the reaction 60/13 ZrAl3(s) + [Al(N(CH3)2)3]2(g) → 32/13 Al4C3(s) + 6 AlN(s) + 60/13 ZrC(s) + 18 H2(g) by rev-vdW-DF2 (remark: this method missed its lab check, putting depositions too far uphill) → electronic energy change of the reaction, ΔE -12.50 eV, Gibbs free energy change at 200 °C for gaseous reactants and products each at 1 bar -25.34 eV, Gibbs free energy change at 300 °C for gaseous reactants and products each at 1 bar -27.14 eV, Gibbs free energy change at 400 °C for gaseous reactants and products each at 1 bar -29.00 eV
reaction Ni(iPr-dad)2(g) + 2 SiH2Cl2(g) → NiSi2(s) + 2 iPr-dad(g) + 4 HCl(g), iPr-dad: 1,4-diisopropyl-1,4-diazabutadiene by rev-vdW-DF2 (remark: this method missed its lab check, putting depositions too far uphill) → electronic energy change of the reaction, ΔE 2.58 eV, Gibbs free energy change at 200 °C for gaseous reactants and products each at 1 bar 0.26 eV, Gibbs free energy change at 300 °C for gaseous reactants and products each at 1 bar -0.19 eV, Gibbs free energy change at 400 °C for gaseous reactants and products each at 1 bar -0.64 eV